cyclo-C(CH2)CCCCHCH adsorbed on Ru(10-15); rev-vdW-DF2 (remark: this method missed its lab check); reaction energy of formation from gaseous CH4 and gaseous H2 6.47 eV